Simulation summary

DFT (PBEsol) predicts that rutile TiO2 ((100) film at -0.5% biaxial strain, space group Pnnm) (remark: not checked against measurements; its symmetry isn't settled) has a strain energy referenced to the fully relaxed, stress-free cell of 1.6 meV per formula unit and an average in-plane stress (tensile positive) of -1.5 GPa.